DFT results

With GGA-PBEsol, we obtain for rock-salt ScSe in No. 225 an electronic DOS in a window of about ±0.2 eV centered on the Fermi energy of 0.594 states/eV per atom and a mean magnitude of the group velocity on the Fermi surface of 6.671 10⁵ m/s.
With LDA, we obtain for Ge2Ga2Te5 in No. 164 an electronic DOS in a window of about ±0.2 eV centered on the Fermi energy of 0.377 states/eV per atom.
With r²SCAN, we obtain for B2 AlPd (+1.6% axial strain in the [110] direction) an electronic DOS in a window of about ±0.2 eV centered on the Fermi energy of 0.299 states/eV per atom.
With LDA, we obtain for Cd4P2Se in No. 187 (constrained to the Cd4As2Se lattice) an electronic DOS in a window of about ±0.2 eV centered on the Fermi energy of 0.079 states/eV per atom.